DFT results

amorphous phase of In-Ga-Zn-O with 1:1:4 cation stoichiometry, O atom (bonded to 2 In and 2 Zn; 3.60 Å from the defect) at interstitial H (charge -1; as H on metal; nearest metals Zn at 1.9 Å, In at 1.9 Å, Zn at 2.2 Å, Zn at 2.5 Å and Zn at 3.2 Å) by HSE06 on r²SCAN geometries (remark: such values missed their lab check; a learned potential made the glass; usually not the lowest form at this charge; includes a lasting rearrangement of the glass) => quadrupole coupling C_Q of ¹⁷O -3.34 MHz
As-on-Ga substitution close to the Al₂O₃/In₀.₅Ga₀.₅As(001) interface, In₀.₅Ga₀.₅As cation-terminated, d = 0.6 Å from interface 1 on the In₀.₅Ga₀.₅As side, upper In₀.₅Ga₀.₅As (001) face with cation termination contacting Al₂O₃, 2×As + 2×O coordination by HSE06 hybrid DFT (remark: one site in one model; shallow levels aren't counted) => stable charge with the Fermi level at the VBM of In0.5Ga0.5As 2 e, stable charge with the Fermi level at the CBM of In0.5Ga0.5As 0.00 e
H-Ge(100) surface (2×1, 1 H on each dimer atom), etch step (*Ge)2GeI2 + HI(g) → (*Ge)GeI3 + *GeH (HI breaking the Ge-Ge back bond; once the site has reacted with 1 HI), computational cell spanning 1.28 nm² in the surface plane by HSE06-D3(BJ)//r²SCAN+rVV10 (remark: r2SCAN+rVV10 missed its lab check on barriers; a lower path may exist) => activation barrier (from the adsorbed state) 1.31 eV, transition-state energy (relative to the separated reactants) 0.94 eV, reverse barrier 1.39 eV, overall barrier (largest rise from any state to a later one) 1.31 eV
indium gallium oxide (amorphous, 1 In per 2 Ga), O atom (bonded to 3 Ga at 1.85 to 1.96 Å) (the higher in coupling of 2 such), non-defective cell, melt-quench realization 4 by r²SCAN with semicore states (remark: such values missed their lab check; a learned potential made the glass) => quadrupole coupling C_Q of ¹⁷O 5.71 MHz
H loss from cyclo[C(CH₃)CH₂CH₂CH₂CH]* to the surface, giving cyclo[C(CH₃)CH₂CH₂CHCH]* + H*, on Hf/N-terminated HfN(100) by RPBE//rev-vdW-DF2 (remark: the reactant is unbound in this method, so this means little) => activation barrier from the adsorbed reactant 0.95 eV
β-Ga₂O₃ in C2/m, Be–Al defect pair (Be_Ga–Al_Ga), charge +1, spin 1, on the Ga site with 4 O at a mean 1.84 Å and the Ga site with 6 O at a mean 2.00 Å, about C1 symmetry, nucleus: Ga with 6 O at 1.91 to 2.18 Å, 2.18 Å from the atom with the most spin by HSE06 hybrid DFT (remark: the isotropic part lacks core polarization) => isotropic ⁶⁹Ga hyperfine coupling a -19.6 MHz, axial ⁶⁹Ga hyperfine coupling b (A∥ = a + 2b) -0.09 MHz
the transition state in the aqueous oxidation of the Si-Ge bond of SiH2(GeH3)-GeH3 (a cluster model of SiGe) by Cl2, 3 further explicit waters, etchant at 1 mol/L, one-step oxidation; at this point: Si-Cl forms, Ge-Cl forms, Si-Ge breaks and Cl-Cl breaks by ωB97M-V/SMD//B3LYP-D4 => Si-Ge Wiberg bond order (bond to the leaving group) 0.71, intrinsic atomic orbital charge on the central Si 0.30 e, intrinsic atomic orbital charge on the leaving Ge 0.34 e, Si-Cl Wiberg bond order (forming bond) 0.27
silicon vacancy close to the Si(001)/Si₄O₅N₂ interface, site with 4 bonded Si neighbours, 3.4 Å into Si from interface 1 by r2SCAN meta-GGA (remark: one site in one model; a nearby site is lower; a lower state of another sort isn't counted; a broken-symmetry spin state; the same calculation in HSE06 missed its lab check) => transition level above valence band of Si (0/-1) 0.53 eV